Calculated properties

[HSE06] N_O-H complex near the a-SiO₂/a-InGaZnO₄ interface, at a depth of 1.3 Å in amorphous InGaZnO₄ from interface 1 (remark: one site in one model): total spin moment in charge state 0 = 0.00 μB
[LAK on r2SCAN geometries] amorphous gallium zinc oxide with an atomic Ga:Zn ratio of 1:5, O atom (bonded to 4 Zn; 3.78 Å from the defect) (the higher in coupling of 2 such) at interstitial H (charge -1; as a hydroxyl; nearest metals Zn at 2.3 Å, Zn at 2.4 Å, Zn at 2.6 Å, Ga at 2.6 Å and Zn at 2.6 Å) (remark: such values missed their lab check; a learned potential made the glass; metals trap two of the electrons, and in HSE06 such forms are almost never as stable as charge +1; includes a lasting rearrangement of the glass): ¹⁷O quadrupolar coupling constant C_Q = 1.97 MHz
[r²SCAN] beryllium- and hafnium-codoped wurtzite GaN, with 4.17% and 4.17% of cation sites occupied, respectively, σ = 0, Ga₄₄Be₂Hf₂N₄₈ SQS (one configuration), lowest path found for P reversal of 48 f.u., no constraint on the path (remark: not checked against measurements): polarization reversal barrier = 108.5 meV per formula unit
[ωB97M-V//r2SCAN+rVV10] hydroxyl-terminated α-Al₂O₃(0001), 15.3 bridging OH per nm², reaction O-H* + (O)2HfCl2* → (O)3HfCl* + HCl (later ligand exchange; following O-H* + HfCl4 → O-HfCl3* + HCl and then O-H* + O-HfCl3* → (O)2HfCl2* + HCl; the grafted Hf is bonded to two O and one OH of the surface), 1.37 nm² supercell (remark: r2SCAN+rVV10 missed its lab check on barriers; a lower path may exist; may be largely strain; the saddle may be that of another motion): energy barrier = 2.07 eV, activation energy of the reverse reaction starting from an intermediate = 0.05 eV
[PBEsol on HSE06 geometries] cubic magnesium oxide (MgO) [Fm3̄m, cubic], complex of aluminum substituting for magnesium and boron substituting for magnesium, charge +1, spin 1/2, about Cs symmetry, nucleus: O with 1 Al at 1.91 Å and 4 Mg at 1.99 to 2.17 Å, 2.76 Å from the atom with the most spin, mean of 2 alike (remark: the sign means little, as η is near 1): electric quadrupole interaction constant eQV_zz/h of O-17 = -2.32 MHz
[r2SCAN+rVV10] bare Ru(0001), O atom (bonded to C and Hf) of intact adsorbed Hf(OtBu)4, coverage 0.63 per nm²: r(O-C) = 1.42 angstrom, r(O-Hf) = 1.94 angstrom, height h above the top non-H atom of the adsorbate-free slab = 3.7 angstrom
[r²SCAN] cubic gallium arsenide (GaAs) [F4̄3m, cubic], Si_Ga at the As core of the vacancy-type Frank partial, partial with b = 1/3⟨111⟩ bounding a (111) stacking fault, ξ ∥ ⟨110⟩, lowest-energy core of those found, 1 defect per 16.0 Å of line length: nearest-neighbour distance of Si in the bulk, charge state +1 = 2.40 angstrom, q_Löwdin(Si), bulk, defect charge +1 = 0.38 e
[PBEsol on r2SCAN+rVV10 geometries] freestanding HfO₂ membrane with (100) faces and 6 cation layers, derived from the cubic Fm-3m polymorph, H₂O coverage of 2 per 25 Å² on each side (remark: not checked against measurements; the film left that phase as it relaxed, and what it became depends on the search): surface excess energy per unit area relative to the parent crystal and gaseous H₂O at 0 K, averaged over both sides = -0.620 J m-2, energy measured from the monoclinic (P21/c) bulk and a reservoir of free H₂O at 0 K = 39.7 meV per cation
[HSE06+D3(BJ)] O vacancy near the interface of amorphous SiO₂ on single-layer MoS₂, at a depth of 3.2 Å in amorphous SiO₂ from interface 2, 2-fold coordinated by Si (remark: one site in one model; one charge is only metastable; not converged with the cell's size; this method missed its lab check; includes rebonding): configuration-coordinate difference ΔQ between the +2 and +1 charge states = 16.4 amu^½ Å
[r²SCAN] amorphous indium zinc oxide with an atomic In:Zn ratio of 1:2, 9 O atoms (those within 4 Å of the defect) at interstitial H (charge -1; as H on metal; nearest metals Zn at 1.6 Å, In at 2.2 Å, Zn at 2.4 Å, In at 3.1 Å and Zn at 3.1 Å) (remark: not checked against measurements; a learned potential made the glass; usually not the lowest form at this charge; without the cell's charged background, about 0.2 eV higher per unit of positive charge): average initial-state O 1s core-level binding energy shift relative to the same atoms in the defect-free structure = -0.02 eV
[a mean-field microkinetic model on rev-vdW-DF2 (worse than guessing on published processes)] thermal ALD of NiSi on Ni/Si-terminated NiSi(010) (axes b < a < c) from Ni(EtCp)2, then SiH3N(CH3)2, doses: 10 Pa for 2 s then 100 Pa for 10 s, with 5 s purges (remark: this model missed its lab check; growth from the precursor alone may be false; the model has no sink for the precursor's carbon, so any that stays limits growth; no growth of NiSi, with solid C favoured; that may be false, as this functional puts deposition too far uphill; not yet steady): net Ni atom uptake per ALD cycle at 200 °C = 0.010 atoms/nm², net Si atom uptake per ALD cycle at 200 °C = 0.020 atoms/nm²
[PBEsol on r2SCAN geometries] trigonal vanadium nitride (V₂N) [P3̄1m, trigonal], sodium substituting for vanadium, rich limits from the elemental reference phases or the onset of spontaneous vacancy formation, neglecting secondary compound phases (remark: not checked against measurements): solution energy of Na under V-rich conditions, relative to bulk Na = 3.69 eV, solution energy of Na under N-rich conditions, relative to bulk Na = 2.00 eV
[RPBE at r2SCAN's lattice] zinc blende GaP, complex of nitrogen substituting for phosphorus and a hydrogen interstitial defect, charge -1, C2v symmetry, local vibrational mode: the 2nd highest of 6 (remark: the cell may be too small): ω_harm (64-site cell, 1 k-point) = 1078 cm-1
[rev-vdW-DF2] dissociation of Si₃H₈* into SiH₃SiH₂* and SiH₃* on the Si-terminated NbSi₂(101̄2) slab precovered by CH₃ at 7.8 per nm², supercell area of 1.53 nm² (remark: not checked against measurements; the surface itself rearranges; it may split as it lands; the layer rearranges into a higher form than its reference, and a lower one may exist; may include a further rebuilding of the surface): reaction energy with each species adsorbed separately = -0.57 eV
[PBEsol] cubic Pt [Fm3̄m, cubic], V_{Pt}-mediated Ge_{Pt} diffusion, path: the lowest for long-range travel (remark: this method missed its lab check): migration volume ΔVm = ∂Em/∂P = 2.3 Å³, strain derivative of the migration barrier for biaxial strain in the (111) plane (tensile positive), minimum over orientations = -73 meV/%, highest slope of migration energy vs. tensile biaxial strain in the (111) plane among hop orientations = 27 meV/%, minimum strain derivative of the migration barrier over orientations, uniaxial stress along [100] (tensile strain positive) = -62 meV/%, largest (most positive) strain coefficient of the migration energy among orientations, under uniaxial tension along [100] = 20 meV/%
[LDA] bilayer of GaSe-type GaInSe2 (Se-Ga-In-Se from the bottom) sliding from AbbA BaaB to AbbA CbbC stacking, stacking sequence read from the bottom up, capital letters denote anions (remark: not checked against measurements): peak interlayer shear stress (out of AbbA CbbC stacking) = 346 MPa
[rev-vdW-DF2] α-cristobalite SiO2(101) with 4.9 single silanols per nm², band of the torsion of OH bonded to Si (one mode per cell) at the reacting site after the step O-HfCl3* + iPrOH → O-HfCl2(OiPr)* + HCl (earlier: HfCl4 binds at O-H and loses Cl as HCl), 1.6 nm² cell (remark: such values missed their lab check in r2SCAN+rVV10; the product may have lower forms): harmonic frequency = 534 cm-1
[PBEsol] diffusion of B along the Σ9 (221)[11̄0] symmetric tilt grain boundary of fcc Rh (remark: the same calculation in r2SCAN missed its lab check): segregation energy relative to the most stable site in bulk Rh (negative = favourable) = -1.26 eV
[transition-state theory on PBEsol] isolated Mn adatom at a close-packed step edge of V(110) (remark: the same calculation in r2SCAN+rVV10 missed its lab check on barriers; functionals disagree on its spin): terrace hopping rate per path at 25 °C = 3.2e+09 s⁻¹, terrace hopping rate per path at 100 °C = 1.2e+10 s⁻¹, terrace hopping rate per path at 250 °C = 5.4e+10 s⁻¹
[r2SCAN ΔSCF] amorphous indium gallium zinc oxide with an atomic ratio of In:Ga:Zn = 1:3:2, Ga atom (with a share of the trapped electrons; neighbours O at 1.89, 1.89 and 1.94 Å; nearest metal Ga at 2.39 Å; 2.52 Å from the defect) at an O vacancy (charge 0; the missing O was bonded to 3 Ga; nearest metals Ga at 1.6 Å, Ga at 2.5 Å, Zn at 2.6 Å, Ga at 2.6 Å and Ga at 3.3 Å) (remark: not checked against measurements; a learned potential made the glass): EB(Ga 2p) − ⟨EB(Ga 2p, defect-free film)⟩ = -0.10 eV
[PBEsol on HSE06 geometries] wurtzite AlN, complex of hafnium substituting for aluminum and lithium substituting for aluminum, charge +1, spin 1, about Cs symmetry, nucleus: Al with 4 N at 1.87 to 1.89 Å, 1.89 Å from the atom with the most spin, mean of 2 alike, the lower in isotropic coupling's size of 2 such: quadrupole coupling constant CQ(²⁷Al) = 3.00 MHz, atomic spin population (Voronoi partitioning) = 0.001 electrons
[r2SCAN+rVV10//rev-vdW-DF2] SiI₃OCH(CH₃)₂(a) → CH₃CH(CH₃)O(a) + SiI₃(a), Ti₅Si₃(0001), Si/Ti termination (remark: the same calculation in rev-vdW-DF2 missed its lab check; run without spin, with rev-vdW-DF2's change with spin added; the program warned about an electronic state; it probably has a faster way to split; further bonds break past the saddle): transition-state energy relative to the gas-phase reactant = -2.64 eV
[BEEF-vdW on rev-vdW-DF2 geometries] bare tetragonal SrTiO3(001), SrO-ended, ordered monolayer of the carboxylic acid C5H10O2 (R-COOH → RCOO* + H*, R = butyl, H* on a surface anion), 3-molecule cell, 4.95 molecules/nm² (remark: not checked against measurements): average reaction energy per adsorbate (uncoated surface and gas as reference, negative = favourable) = -2.00 eV
[r2SCAN+rVV10] In₂Te₃ monolayer (α-In₂Se₃ prototype), coherent polarization switching at fixed lattice, from fourfold-coordinated metal at the bottom and sixfold at the top, s = path length over all atoms (remark: not checked against measurements): energy along the path relative to s = 0, at s = 2.13 Å = 49.6 meV per 5-atom cell, energy along the path relative to s = 0, at s = 2.43 Å = 51.0 meV per 5-atom cell, energy along the path relative to s = 0, at s = 2.71 Å = 51.2 meV per 5-atom cell